Calculated properties

Formula  Space group  Case  Method  Remark  Result
Y4AsP2Sb  Cmmm  -  MS-B86bl  doubtful: it includes the strain energy of another functional's geometry  mixing energy relative to Y₄As₃Sb and Y₄P₃Sb in the Cmmm structure 16.23 meV atom⁻¹
triclinic Y₆Si₂AsTe₃  P1̄  neutral yttrium-site vacancy (V(Y)) (next to 3 Si and 3 Te), 36-atom cell, from the pure elements  MS0  doubtful: it includes the strain energy of another functional's geometry  ΔE_f 4.41 eV
monoclinic CaMgCu  P2₁/c  lithium at the magnesium position (Li(Mg)), 1 in 8  r²SCAN  -  N(E) within ~0.4 eV of E_F 0.524 states/eV per atom
MgCd2Zn3O6  Pm  neutral Zn-on-Cd antisite (site 1 of 2), 24-atom cell, from the pure elements  PET-OMat-S (machine-learned potential)  -  ΔE_f -0.98 eV
HfPd2Au6  -  (100) film, about 12 Å thick (on the ordered crystal's own axes), with Ag for the outermost Au  GGA-PBEsol  -  theoretical energy gap 0.00 eV
PdZnIn4  P4/mmm  (101) surface, 11.1 Å film  EV93  -  N(E) within ~0.2 eV of E_F 0.435 states/eV per atom
monoclinic CaMgVO₄F  C2/c  yttrium at the calcium position (Y(Ca)), 1 in 4  HSE  -  lattice parameter a 6.737 angstrom; lattice parameter b 8.966 angstrom; lattice constant c 7.191 angstrom; doped-site bond distance d_avg, averaged over the 7 nearest neighbours 2.368 angstrom; relative change in volume per atom -0.334 %
tetragonal ScZr₄N₄  I4/m  phosphorus at the nitrogen position (P(N)), 1 in 16  rev-vdW-DF2  -  N(E) within ~0.4 eV of E_F 0.374 states/eV per atom
ScTiTaO6  P42nm  (100) surface, 4.7 Å film  GGA-PBEsol  -  ionization potential 7.90 eV
PdZn5  P-62m  -  GGA-PBEsol  -  ΔE_f -0.25 eV/atom
ZrTi2VN4  F222  neutral V-on-Ti antisite (site 2 of 2), 32-atom cell  GGA-PBEsol  doubtful  N(E) within ~0.4 eV of E_F 0.516 states/eV per atom; near-E_F spin polarization 2.00 %; total magnetization of the cell 0.936 μ_B; largest local magnetic moment (spin contribution) 1.060 μ_B
TiIrPdCu  F-43m  Co substituting for Ir, 1 in 8  GGA-PBEsol  -  lattice parameter a 6.017 angstrom; doped-site bond distance d_avg, averaged over the 8 nearest neighbours 2.552 angstrom; relative change in volume per atom -0.873 %